Calculated properties

TiC (space group Fm-3m), I trapped at a vacancy of Ti, I next to 6 C by RPBE on rescaled r²SCAN geometries (remark: not checked against measurements; the small cell strains the interstitial, raising its energy; the lone vacancy reconstructs, with host C displaced off the lattice sites) -> vacancy trapping energy of interstitial iodine neglecting zero-point energy (positive when trapping is favorable) 4.84 eV, zero-point-corrected vacancy binding energy E_bind of interstitial I (ZPE from r2SCAN, positive when binding is favorable) 4.86 eV
HfN (space group Fm-3m), I trapped at a vacancy of Hf, I next to 6 N and 12 Hf by RPBE on rescaled r²SCAN geometries (remark: not checked against measurements; the lowest interstitial has a host atom off its site, which may take a high barrier to reach; the small cell strains the interstitial, raising its energy) -> vacancy trapping energy of interstitial iodine neglecting zero-point energy (positive when trapping is favorable) 6.31 eV, zero-point-corrected vacancy binding energy E_bind of interstitial I (ZPE from r2SCAN, positive when binding is favorable) 6.33 eV
IrSi (space group Pnma), I trapped at a vacancy of Si, I next to 6 Ir and 4 Si by RPBE on rescaled r²SCAN geometries (remark: not checked against measurements; the lowest interstitial has a host atom off its site, which may take a high barrier to reach; the small cell strains the interstitial, raising its energy) -> vacancy trapping energy of interstitial iodine neglecting zero-point energy (positive when trapping is favorable) 4.88 eV, zero-point-corrected vacancy binding energy E_bind of interstitial I (ZPE from r2SCAN, positive when binding is favorable) 4.88 eV